RuNi2Al3 in P-3m1, +1.5% biaxial strain in the (11-20) plane, other dimensions held by DFT-PBEsol → theoretical energy band gap 0.00 eV